Q: What does DFT (PBEsol) give for Ge2CN4 in Aea2?
A: The theoretical minimum direct band gap is 3.693 eV.